HSE predicts that Sn3Cu2Au (space group P63/mmc) has an electronic density of states near the Fermi level (within about 0.4 eV) of 0.264 states/eV per atom.
GGA-PBEsol predicts that ZnNiPd2Sc4 (space group R-3m) has a B0 of 112 GPa.